DFT results

RPBE//rev-vdW-DF2 predicts that the reaction Ni(Me-amd)2(g) + SiH2I2(g) → NiSi(s) + 2 HMe-amd(g) + I2(g) (HMe-amd: N,N'-dimethylacetamidine, Me-amd: N,N'-dimethylacetamidinate) (remark: this method missed its lab check, putting depositions too far uphill) has a reaction energy (electronic) of -1.09 eV, a reaction free energy ΔG(T = 200 °C, pi = 1 bar for each gas) of -1.50 eV, a reaction free energy ΔG(T = 300 °C, pi = 1 bar for each gas) of -1.62 eV and a reaction free energy ΔG(T = 400 °C, pi = 1 bar for each gas) of -1.73 eV.

LAK on r2SCAN geometries gives an O atom (bonded to 3 In and 1 Zn; 2.83 Å from the defect) at an O vacancy (charge +2; the missing O was bonded to 4 In; nearest metals In at 2.1 Å, In at 2.2 Å, In at 2.6 Å, In at 2.9 Å and In at 3.5 Å) in amorphous multicomponent oxide with In, Ga and Zn cations in a mole ratio of 2:1:1 (remark: such values missed their lab check; a learned potential made the glass) a ¹⁷O quadrupolar coupling constant C_Q of 2.89 MHz.

DD-RSH-CAM predicts that the Zn_{Ba} defect in tetragonal BaTiO3 (remark: the perfect host is probably unstable at 0 K; the carriers may be the host's own; a charge may not be stable) has an E(4+/3+) - E_VBM of 0.89 eV, an E_CBM - E(4+/3+) of 3.45 eV, an E(3+/0) - E_VBM of 1.16 eV and an E_CBM - E(3+/0) of 3.19 eV.

DFT-r2SCAN predicts that substitutional Y on the Ru site in amorphous Ru50Ta50 (sample mean, one value per site) (remark: not checked against measurements; a learned potential made the glass; only 2 sites gave a value) has a site-substitution energy against elemental bulk Y and Ru of 2.13 eV.

HSE06 on r2SCAN geometries gives an O atom (bonded to 4 Ga; to 3 Ga without the defect; 2.80 Å from the defect) at interstitial H (charge +1; as a hydroxyl; nearest metals Ga at 2.4 Å, Ga at 2.5 Å, Ga at 2.5 Å, Ga at 2.7 Å and Ga at 2.8 Å) in Ga2O3 with an amorphous structure (remark: such values missed their lab check; a learned potential made the glass) a ¹⁷O quadrupolar coupling constant C_Q of -4.23 MHz.

r2SCAN+rVV10 gives the reaction C2H5* → H* + C2H4(g) (β-hydride elimination; the group's β H atom goes to a surface As atom that is bonded to its site) at the two atoms of one dimer (As-C2H5 and bare As) on otherwise clean GaAs(001)-c(4×4)β (at the center dimer of a dimer block, 1.28 nm² supercell) (remark: not checked against measurements; a higher saddle may lie on the way; a lower path may exist; the saddle covers only part of the step) an activation energy Ea of 1.89 eV.

transition-state theory with Eckart tunneling on r2SCAN-D4//ωB97X-D3(BJ) gives the gas-phase reaction GeCl4 + HCOOH → GeCl3OCHO + HCl (remark: the same calculation in ωB97M-V missed its lab check on rates) a log₁₀[k∞(100 °C)/(cm³ molec⁻¹ s⁻¹)] of -22.7, a log₁₀[k∞(200 °C)/(cm³ molec⁻¹ s⁻¹)] of -21.0, a log₁₀[k∞(300 °C)/(cm³ molec⁻¹ s⁻¹)] of -19.8 and a log₁₀[k∞(400 °C)/(cm³ molec⁻¹ s⁻¹)] of -18.9.

DD-r2SCAN gives the (H_{i} + H_{i}) complex in monoclinic HfO2 (net magnetization 1 μB (q = +1), 0 μB (q = 0), metastable geometry for q = 0) (remark: one charge is never the lowest (negative U); a lower electronic state was found; such values missed their lab check) a structural relaxation energy of the q = +1 state from the atomic positions of the q = 0 state of 0.82 eV, a SHR in charge state +1, from the geometry of charge state 0 of 22, an effective mode energy in charge state +1, one-dimensional +1/0 configuration coordinate of 28 meV, a structural relaxation energy of the q = 0 state from the atomic positions of the q = +1 state of 0.59 eV, a SHR in charge state 0, from the geometry of charge state +1 of 15 and an effective mode energy in charge state 0, one-dimensional +1/0 configuration coordinate of 27 meV.

Experimentally, ZrB2 (P6/mmm) has a = 3.15, c = 3.53 Å (AlB2 type). DFT-r2SCAN gives AlB2-type ZrB2 a lattice parameter a of 3.167 angstrom and a lattice parameter c of 3.551 angstrom.

transition-state theory on HSE06-D3(BJ)//r2SCAN+rVV10 predicts that the reaction O-H* + Ru(tmm)(CO)3 → O-Ru(CO)3(tmm·H)* (Ru(tmm)(CO)3 = tricarbonyl(trimethylenemethane)ruthenium) on model native oxide of W: a-WO3, 4.1 OH nm⁻² (in-plane cell area 1.46 nm², pressure of the gas 10 Pa) (remark: r2SCAN+rVV10 missed its lab check on sticking probabilities; one patch of a glass that a learned potential made; the product can fall back, so it assumes a further step that takes 1 s) has a common logarithm of the net per-site reaction rate in s⁻¹ at 150 °C, competition from other reactions ignored of -2.9, a common logarithm of the net per-site reaction rate in s⁻¹ at 250 °C, competition from other reactions ignored of -4.8, a common logarithm of the net per-site reaction rate in s⁻¹ at 350 °C, competition from other reactions ignored of -6.2 and a common logarithm of the net per-site reaction rate in s⁻¹ at 450 °C, competition from other reactions ignored of -7.3.

r2SCAN with HSE06 band edges gives vanadium (V, which isn't a vacancy) on Si's site in α-quartz SiO2 (P3221) (remark: less sure for a partly filled d or f shell; the host's gap may be too narrow; this method missed its lab check) an E(1+/0) - E_VBM of 3.33 eV, an E_CBM - E(1+/0) of 4.46 eV, an E(0/1−) - E_VBM of 5.19 eV and an E_CBM - E(0/1−) of 2.61 eV.

DFT (LDA) predicts that wz-Al0.75Sc0.25N with a cation-site Y concentration of 16.7% (no applied stress, one SQS realization with cell contents Al28Sc12Y8N48) (remark: not checked against measurements) has a lattice parameter a of 3.335 angstrom and a lattice constant c of 4.970 angstrom.